According to optB88-vdW on rev-vdW-DF2 geometries, an ordered monolayer of the carboxylic acid C7H6O2 (R-COOH → RCOO* + ½ H2, R = phenyl) on bare Cu(110) (4.46 molecules per nm², 2 per cell) (remark: not checked against measurements; a thicker slab binds a little more weakly) has a grafting energy per molecule from the vapour onto the ungrafted surface (favourable when negative) of -1.71 eV.

At the LC-ωPBE-D3(BJ)/SMD//B3LYP-D4 level, the Si–Si bond-breaking reaction of HF2⁻ with SiH3-SiH3, a cluster model for silicon, in water (1 further explicit water, etchant at 1 mol/L, associative path) (remark: this method missed its lab check; with so few waters the barrier may be far off) shows an effective activation Gibbs energy at 25 °C (maximum rise above the lowest preceding minimum, reactants included) of 111.1 kJ/mol and a decadic logarithm of the Eyring–Polanyi rate per bond in s⁻¹ at 25 °C with etchant at 1 mol dm⁻³ of -6.7.

According to PBEsol ΔSCF on r2SCAN+rVV10 geometries, an F atom (bonded to Mo, and to Ga of the surface; F-Mo 2.11 Å, F-surface Ga 2.04 Å; one of 2 alike) of intact adsorbed MoF6 on clean GaN(10-10) (coverage 1.01 per nm²) (remark: its lab check passed, but had no case like this) has a F 1s core-level binding energy (CLBE, from the surface's pre-adsorption vacuum level, aligned to one measured peak) of 689.54 eV.

According to LAK on r2SCAN geometries, an In atom (bonded to 6 O; 3.33 Å from the defect) at an O vacancy (charge +2; the missing O was bonded to 4 In; nearest metals In at 2.1 Å, In at 2.3 Å, In at 2.5 Å, In at 2.6 Å and In at 3.3 Å) in a-InZnO (In:Zn = 2:1) (remark: such values missed their lab check, which had only other elements; a learned potential made the glass) has a ¹¹⁵In NQCC (C_Q) of 206 MHz.

According to PBEsol ΔSCF on r2SCAN+rVV10 geometries, a surface Si atom (bonded to 4 Si, and to Co of the adsorbate; 1.3 Å below the adsorbate-free surface's top heavy atom) beside the adsorbed product of the step Si-H* + CoCp(CO)2 → Si-Co(CO)2* + CpH on H-terminated Si(100)-(2×1) (one H per dimer atom) (coverage 0.85 per nm²) (remark: its lab check passed, but had no case like this; the product may have lower forms) has a Si 2p3/2 core-level binding energy (CLBE, from the surface's pre-adsorption vacuum level, aligned to one measured peak) of 104.02 eV and a Si 2p3/2 CLS relative to the substrate component of 0.03 eV.

According to PBEsol (partly with r2SCAN force constants) + T-matrix and Boltzmann transport, Ga-site Au (Au_Ga) in monoclinic gallium oxide (octahedral Ga site, neutral, 1e20 defects/cm³, averaged over directions) (remark: the same calculation in r2SCAN missed its lab check) has a lattice thermal conductivity κ_L at 200 K of 20.1 W m-1 K-1, a lattice thermal conductivity κ_L at 400 K of 10.3 W m-1 K-1 and a lattice thermal conductivity κ_L at 600 K of 7.02 W m-1 K-1.

According to transition-state theory on RPBE with PBEsol's prefactor, a single tin adatom at a close-packed step of V(110) (remark: the same calculation in r2SCAN+rVV10 missed its lab check on barriers; only a scale, as the barrier is under 3 kT) has a terrace diffusion hop rate per path at 25 °C of 5.1e+10 s⁻¹, a terrace diffusion hop rate per path at 100 °C of 9.2e+10 s⁻¹, a terrace diffusion hop rate per path at 250 °C of 1.8e+11 s⁻¹ and a terrace diffusion hop rate per path at 400 °C of 2.6e+11 s⁻¹.

At the HSE06//r2SCAN+rVV10 level, initially bare α-MoO3(010), after adsorbing 3.1 HBr per nm² (1.29 nm² cell) (remark: a rebuilt layer, which a real surface needn't reach; the slab may be too thin) shows a change in vacuum level on surface modification, aligned to the potential in the slab interior of -0.35 eV.

According to rev-vdW-DF2, CH3CH2OH* → CH3CHOH* + H* on Ru(0001) precovered with 11.8 F/nm² (1.02 nm² cell) (remark: not checked against measurements; includes a transfer of charge that depends on the cell, and is probably overstated) has a reaction energy relative to isolated adsorbed species, without coadsorbate interactions of 0.39 eV.

At the DFT-HSE06 level, Ga-site Ca (Ca_Ga) in indium gallium zinc oxide (R3m, #160) (with the pure elements as reservoirs) (remark: a lower state may be missing; not checked against measurements) shows a defect formation energy of the +1 charge state for E_F at the valence band edge of 0.74 eV.

At the DFT-HSE06 level, Ga-site Cu (Cu_Ga) in luzonite AlGa3As4 (P-43m, #215) (an ordered alloy, with the pure elements as reservoirs) (remark: not checked against measurements) shows a defect formation energy at mid-gap of 1.69 eV, a defect charge state q (E_F at midgap) of -2 e, a defect formation energy of the 0 charge state for E_F at the valence band edge of 2.37 eV, a defect formation energy of the -1 charge state for E_F at the valence band edge of 2.65 eV and a defect formation energy of the -2 charge state for E_F at the valence band edge of 3.37 eV.

According to LAK on r2SCAN geometries, BAs (F-43m) with a substitutional carbon concentration of 1.1×10²¹ cm⁻³ (3.12% of the boron sublattice) (periodic array of neutral dopants, at the undoped r2SCAN lattice, no spin-orbit coupling) (remark: not checked against measurements; one dopant per cell can't show mixed charge states) has a number of free electrons per dopant atom of 1.